Calculated properties

We ran HISS on the (11-20) facet of Mg2CdZn2Se5 (space group R3m, no. 160) (8.2 Å thick) and found that its E_vac − E_VBM is 6.77 eV.

We ran LDA on a Cd-on-Mg substitution (Cd_Mg) in MgLaNi2As2 (space group C2/m, no. 12) (site fraction 1/4) (remark: doubtful: it includes the strain energy of another functional's geometry) and found that its substitutional energy is 1.06 eV.